DFT results

Calculations on Ga3InP2As2 (space group #156) with TASK yield a theoretical minimum direct band gap of 1.022 eV.
With r2SCAN+D3(BJ)-ATM, we obtain for Al3Ir3Zr2HfMg3 (space group #44) an E_f of -0.7 eV atom⁻¹.
Calculations on antifluorite Li2Te (space group #225) (under biaxial strain of -1.5% in the (001) plane) with r2SCAN+D3(BJ) yield an energy relative to the unstrained structure of 1.816 meV per atom and a half-trace of the in-plane stress tensor (compression negative) of -0.885 GPa.
Calculations on Ti3Nb2HfN6 (space group #149) with WC yield a theoretical energy band gap of 0.0 eV.
Calculations on AlIn4P4As (space group #44) with HSE06 yield a lattice parameter a of 4.132 Å, a cell length b of 4.143 Å, a unit cell dimension c of 29.30 Å, a D_calc of 4.536 g/cm3, a mean nearest-neighbor separation of 2.515 Å and a shortest Al–X distance (X in the first shell) of 2.420 Å.
Calculations on MgHg4SeTe4 (space group Imm2) with PBEsol yield a minimum optical phonon frequency ω_min at the Γ point (imaginary modes negative) of 17.26 1/cm.
Calculations on BiMgCaBr (space group #166) with rVV10 (remark: without LO-TO splitting) yield a maximum zone-center phonon frequency (no LO-TO splitting) of 234 1/cm.
With PBEsol, we obtain for NiPdAg3 (space group #10) (under 8 GPa pressure) a minimum optical phonon frequency ω_min at the Γ point (imaginary modes negative) of 58.66 1/cm.
Calculations on In2Hf4CO (space group #164) (using the Ti4In2CO cell parameters) with r2SCAN+SOC yield a DOS within ~0.2 eV of EF of 0.388 states/eV per atom.
Calculations on Ga4PBi3 (space group #160) with PET-MAD-S 1.6 (machine-learned potential) yield a VRH shear modulus G of 27.86 GPa, a Hill-averaged Young's modulus of 69.89 GPa, an elastic tensor component C11 of 86.05 GPa, an elastic tensor component C12 of 29.57 GPa, an elastic tensor component C13 of 24.05 GPa and an elastic tensor component C33 of 99.19 GPa.
With PBEsol, we obtain for Cu4PdYb (space group #216) a minimum optical phonon frequency ω_min at the Γ point (imaginary modes negative) of 100.6 1/cm.
Calculations on GeZr2S3Se3 (space group #156) (under biaxial strain of -0.75% in the (10-10) plane) with r2SCAN+rVV10 yield an energy relative to the unstrained structure of 0.696 meV per atom and a half-trace of the in-plane stress tensor (compression negative) of -0.651 GPa.